Calculated properties

Compound & Space group & Theory & Plasma energy ħω_p [eV] & √⟨v_F²⟩ [×10⁵ m/s] & Resistivity–mean free path product (ρλ) [×10⁻¹⁶ Ω m²] & min. plasma freq. [eV] & Largest principal plasma frequency [eV] & Figure of merit ρλ along the optimal transport axis [×10⁻¹⁶ Ω m²] \\
\hline
CaZrRh & P4/nmm, #129 & r2SCAN meta-GGA & 2.97 & 2.69 & 16.7 & 1.68 & 3.44 & 12.8 \\
YNi$_{2}$Sn$_{2}$ & C2/m, #12 & r2SCAN meta-GGA & 4.82 & 5.18 & 11.5 & 4.64 & 5.01 & 11.0 \\